Computed values

Calculations on AcCmV₂O₈ (I-4m2, #119) with HSE06 yield a calculated smallest direct band-gap energy E_g,dir of 4.33 eV and a calculated E_g (with SOC) of 3.79 eV.

With HSE06, we obtain for C₉H₁₁CuNO₃ (P-1, #2) a calculated band gap of 4.1 eV.

Calculations on Nb₈Ni₂PdSb₄ (I-42m, #121) with r2SCAN yield an electric field gradient (EFG) V_zz at niobium nuclei of 6.13 ×10²¹ V/m², a Nb quadrupolar asymmetry parameter η_Q of 0.69, a size of the Nb NMR quadrupolar coupling C_Q of 47.5 MHz, a highest nuclear quadrupole resonance frequency of niobium of 7.60 MHz, an electric field gradient (EFG) V_zz at nickel nuclei of 4.95 ×10²¹ V/m² and a Ni quadrupolar asymmetry parameter η_Q of 0.26.

With HSE06, we obtain for NaPr₂(SO₄)₂F₃ (C2/c, #15) (remark: 4f levels left out) a calculated smallest direct band-gap energy E_g,dir of 8.24 eV.

Calculations on MnNi₃ (I4/mmm, #139) with r2SCAN yield a Mn–Ni nearest-neighbor distance of 2.51 angstrom and a shortest Ni–Ni bond length of 2.51 angstrom.

With r2SCAN, we obtain for BaPd₂AgIn₄ (R-3m, #166) a real part of the dielectric function at 633 nm of -5.2 and an ε_2 at 633 nm of 12.

With r2SCAN, we obtain for Zr₆Rh₅Cu (Immm, #71) a spectral position of the reflectivity minimum of 470 nm and a R_min at the reflectivity dip of 34 %.

Calculations on RbAc(HF₂)₂F₂ (C2/c, #15) with r2SCAN yield a H–F nearest-neighbor distance of 1.11 angstrom, an Ac–F nearest-neighbor distance of 2.52 angstrom and a Rb–F nearest-neighbor distance of 2.73 angstrom.